Task: estimate the r²SCAN result for a single S atom inserted into amorphous Ti$_{42}$Si$_{8}$N$_{50}$ (mean of the model structures) (remark: not checked against measurements; a cell of the glass isn't fully settled; the settled glass's own saddles weren't calculated, which makes the barrier unsure; a learned potential made the glass).
Answer: zero-point correction to the activation energy of permeation (from triplet S2 gas) 0.02 eV